Calculated properties

Compound; Symmetry; Functional; Result
InGa2Sb3; Imm2; PET-MAD-S 1.6 (machine-learned potential); Debye characteristic temperature from elastic data 226.4 K
Cd2P2O7; C2/m; MACE-MPA-0+D3(BJ) (machine-learned potential); "Voigt–Reuss–Hill shear modulus 39.64 GPa; Young's modulus (Voigt–Reuss–Hill average) 105.6 GPa; highest zone-center phonon frequency of the computed cell 1048 cm^-1; Voigt-Reuss-Hill Poisson ratio ν_VRH 0.332; polycrystalline longitudinal sound velocity 5.775 km/s; vt (polycrystal) 2.894 km/s"